1. Mg₃Sb₂(0001) (P-3m1)/As₂Te₃(001) (C2/m) heterojunction: r2SCAN+rVV10 with HSE06 band edges ΔEv (Mg₃Sb₂ relative to As₂Te₃) 0.23 eV, ΔEc (Mg₃Sb₂ relative to As₂Te₃) 0.08 eV
2. ZrGe on GaAs(110): r2SCAN with HSE06 band edges (remark: this method failed its lab check) ΦBn 0.65 eV, ΦBp 0.58 eV
3. Fm-3m CaF2(111) on Fm-3m Ag(111): r2SCAN+rVV10 (remark: this method missed its lab check) film electronic permittivity (out-of-plane) 2.21
4. LuNbO₄(110) (C2/c) covered by Mo(100) (Im-3m): r2SCAN+rVV10 (remark: this method failed a lab check: work of separation) interface separation energy 1.64 J/m2